With DFT-r2SCAN, we obtain for zinc blende ZnO with Ca on 4.17% of the cation sites (stress-free, one quasi-random Zn46Ca2O48 cell) (remark: not checked against measurements) a ΔE relative to wurtzite of 20.4 meV per formula unit.
With HSE06 on r²SCAN geometries, we obtain for an O atom (bonded to 1 In, 1 Ga and 1 Zn; 2.67 Å from the defect) at interstitial H (charge +1; as a hydroxyl; nearest metals Zn at 2.3 Å, Ga at 2.4 Å, In at 2.5 Å, In at 2.8 Å and Zn at 3.0 Å) in InGaZnO<sub>4</sub> quenched into the amorphous state at 3 K ps⁻¹ (remark: such values missed their lab check; a learned potential made the glass; includes a lasting rearrangement of the glass; the sign means little, as η is near 1) an oxygen-17 quadrupolar coupling C_Q of 4.02 MHz.